Computed values

Task: estimate the hybrid DFT (HSE06) result for Ir on Hf's site in monoclinic HfO2 (P21/c) (net spin 1 μB at charge 0 and 0 μB at charge -1) (remark: the host also self-traps holes; such barriers missed their lab check, and real ones can be far lower).
Answer: nonradiative hole capture barrier in the Marcus approximation, charge state -1 before capture 0.88 eV

Q: What does r2SCAN+rVV10 give for the reaction CH3* + H* → CH4(g) (recombinative desorption) at two bonded surface atoms (Ga-CH3 and P-H) on otherwise uncovered (110) surface of In0.5Ga0.5P (1.36 nm² simulation cell) (remark: not checked against measurements; one random arrangement of the alloy)?
A: The overall reaction energy, products separated is 0.09 eV, the reaction energy, final state = products on the surface before desorption is -0.09 eV and the energy required to desorb the gaseous product is 0.18 eV.

Q: What does HSEsol give for substitutional Be on the Si site in low quartz (SiO2) (minimum-energy configuration at every charge state) (remark: the spin is unsure; depends on the cell's size; not checked against measurements)?
A: The Ω_rel at q = 0 is 9.7 Å3, the dE_f/dε for biaxial strain in the (001) plane, tension positive, q = 0 is -81 meV/%, the minimum ∂E_form/∂ε over orientations, uniaxial tension along [100] with lateral relaxation, charge state 0 is -61 meV/% and the highest slope of formation energy vs. tensile strain among defect orientations, uniaxial stress along [100], charge 0 is 10 meV/%.

Q: What does rev-vdW-DF2 give for Ni adatom overlayer on Al/Ni-terminated NiAl(110) (periodic surface cell of 0.94 square nanometres) (remark: the program warned about an electronic state)?
A: The Φ(θ = 22.4 nm⁻²) is 5.30 eV and the adsorbate Bader charge, averaged over the adlayer, at 22.4 adsorbates/nm² is -0.27 e.

Task: estimate the r2SCAN+rVV10 result for a polar o-phase (Pca21) Hf0.5Zr0.5O2 (011) film with 8 layers of metal ions and vacuum on both sides (polar axis c, Hf and Zr in alternate planes, at +1.5% biaxial strain, with 1 × (OH⁻ added on the positive face and H⁺ added on the negative face) per 39 Å² cell) (remark: not checked against measurements; sensitive to the arrangement of H; the k-mesh can miss a band edge).
Answer: electron affinity from the bulk CBM at the positive polar surface 2.84 eV and bulk-based EA of the negatively polarized surface 1.39 eV

Q: What does r2SCAN with semicore states give for an O atom (bonded to 2 In and 2 Zn at 1.91 to 2.15 Å) in underdense amorphous InGaZnO4 of density 4.75 g/cm³ (no defects, quench #1) (remark: such values missed their lab check; a learned potential made the glass)?
A: The C_Q (e²qQ/h) of ¹⁷O is 1.18 MHz.

Task: estimate the rev-vdW-DF2 result for cleavage of chlorine from surface-bound Al(CH3)ClF, with Al(CH3)F and Cl both staying adsorbed, on Al3Ta(110) terminated by aluminum.
Answer: Al-Cl separation at the saddle point for the dissociating bond 3.26 Å, abs(ν_imag) at the TS, rigid slab 39 cm-1, q_ads(TS), net Bader charge -1.10 e and E_ZPE(TS) − E_ZPE(IS) 0.00 eV

Task: estimate the PBEsol ΔSCF on r2SCAN+rVV10 geometries result for a Ge atom (in GeH3; bonded to 3 H, and to Si of the surface) of reacted GeH4 (split into GeH3 (on Si) and H (on Si)) on bare Si(100) slab with p(2×2) dimer buckling (adsorbate coverage of 0.85 per nm²) (remark: not checked against measurements; a 3p hole stands in for the 3d one; other products may be lower).
Answer: XPS chemical shift of Ge 3d5/2 vs. Ge bonded to 4 H in GeH4(g) -1.84 eV

Q: What does RPBE//rev-vdW-DF2 give for the H-transfer step from adsorbed CH3C(O)CHC(CH2)O to the Ru(10-11) surface, CH3C(O)CHC(CH2)O* → CH2C(O)CHC(CH2)O* + H*?
A: The ETS − EIS, with the adsorbed reactant as initial state is 0.44 eV.

Task: estimate the rev-vdW-DF2 with HSE06 band edges result for Y on Ga's site in wurtzite GaN (P63mc) (with the pure elements as reservoirs) (remark: not checked against measurements).
Answer: defect formation enthalpy with the Fermi energy at midgap -0.85 eV and most stable charge state with the Fermi level at midgap 0.00 e

Task: estimate the DFT (r2SCAN) result for the Σ49 (9-14)[11-2] symmetric tilt grain boundary in fcc Al.
Answer: minimum Al-Al distance 2.50 Å

Task: estimate the harmonic transition-state theory on rev-vdW-DF2 result for the reaction PO* → O* + P* on Si-terminated NbSi2(10-12) (remark: this method missed its lab check on barriers).
Answer: log₁₀ of the forward rate constant kf (s⁻¹) at 200 °C 11.3, log₁₀ of the forward rate constant kf (s⁻¹) at 300 °C 11.6 and log₁₀ of the forward rate constant kf (s⁻¹) at 400 °C 11.8

Q: What does RPBE + harmonic transition-state theory on rescaled rev-vdW-DF2 geometries and vibrations give for outward hopping of atomic H at the Ir(100) facet (1.7 H/nm², subsurface (≤ 2.15 Å deep) → surface, most stable site of each, w/o tunneling) (remark: the real surface reconstructs, unlike this one)?
A: The log₁₀[k(200 °C)/s⁻¹] is 9.6, the log₁₀[k(300 °C)/s⁻¹] is 10.1 and the log₁₀[k(400 °C)/s⁻¹] is 10.5.

Q: What does DFT (PBEsol) give for nitrogen impurity at the CSL Σ9 (114)[1-10] symmetric tilt boundary in fcc rhodium (A = 1.23 nm² per solute) (remark: only its sign in r2SCAN was checked against measurements; the fracture surfaces are metastable)?
A: The Rice-Wang embrittlement energy per solute atom, signed negative for embrittlers and positive for cohesion enhancers, solute at its lowest-energy site on either fracture surface is -1.42 eV.

Task: estimate the ωB97X-D3(BJ) result for gaseous VOF2⁻ (triplet, anion of: difluorooxovanadium).
Answer: zero-point energy correction 0.167 eV

Task: estimate the r2SCAN + T-matrix and Boltzmann transport result for substitutional H on the N site in BN (F-43m) (1E20 defects/cm3 of charge -2, H shifted off its lattice site (interstitial-like, adjacent vacancy), phonon scattering by carriers not included) (remark: this method missed its lab check on dopants that give free carriers; the defect's scattering is probably a little low).
Answer: κ_lat at 300 K with the defect modeled as a pure force-constant perturbation 322 W/m-K